| compound | space group | case | theory | remark | result |
|---|---|---|---|---|---|
| Zr3PdNi3P4 | Pm, No. 6 | - | r2SCAN | - | unit-cell parameter a 6.376 angstrom; length of lattice vector b 3.744 angstrom; cell length c 7.025 angstrom; density 6.740 g/cm³; ⟨d_NN⟩ 2.398 angstrom; cell angle beta (conventional cell) 92.34 deg |
| Sr2AuN | R3m, No. 160 | - | LDA | - | hole effective mass m_h* harmonically averaged over directions 2.689 m_e |
| chalcopyrite CdSiP2 | - | Bi dopant on a Cd site (Bi_{Cd}), 1/10 substitution | PBEsol+D3(BJ) | doubtful: it includes the strain energy of another functional's geometry | substitutional energy 2.1 eV |
| ZnPSeS2 | C2/m, No. 12 | - | r²SCAN+D4 | - | formation enthalpy -0.5 eV per atom |
| Rb4SbAsSn2H2 | Pm, No. 6 | - | HSE06 | - | density 3.818 g/cm³; ⟨d_NN⟩ 2.458 angstrom; unit-cell parameter a 7.109 angstrom; length of lattice vector b 4.319 angstrom; cell length c 11.29 angstrom; cell angle beta (conventional cell) 102.4 deg |
| InCu3O2 | Cmce | - | HSE06 | doubtful: it includes the strain energy of another functional's geometry | formation enthalpy -0.5 eV per atom |
| La2Ir4Sn3Ge | P-4m2, No. 115 | neutral Sn antisite on the Ir site (Sn_{Ir}) (site 1 of 3), 30-atom simulation cell | HSE06 | - | mean density of states in a window of roughly ±0.4 eV centred on E_F 0.438 states/eV per atom |
| KC2N2I | C2/m, No. 12 | neutral vacant K site (Va_{K}), 24 atoms per supercell, pure elements as reference | SevenNet-0 (machine-learned potential) | - | ΔE_f 3.0 eV |